{"formula": "VGeO4 (110)", "sg": "I41md", "case": "8.9 Å thick layer", "xc": "LDA+U", "ionization potential [eV]": 7.23}
{"formula": "Cd2Mg2Se3Te (11-20)", "sg": "R3m", "case": "10.8 Å thick layer", "xc": "HSE06", "ionization potential [eV]": 5.94}
{"formula": "Sr4BaO5 (010)", "sg": "C2/m", "case": "3.7 Å thick layer", "xc": "r2SCAN+D4", "ionization potential [eV]": 3.26}
{"formula": "LiBiF4", "sg": "I41/a", "case": "(001) surface, 8.4 Å film", "xc": "HSE06", "ionization potential [eV]": 8.76}